{"compound": "graţianite (MnBi2S4)", "system": "FM ordering", "method": "TASK", "largest atomic spin magnetic moment [μB]": 4.551}
{"compound": "rhombohedral MgMn4SeTe4", "space_group": "R3m, no. 160", "method": "HSE06", "largest atomic spin magnetic moment [μB]": 4.567}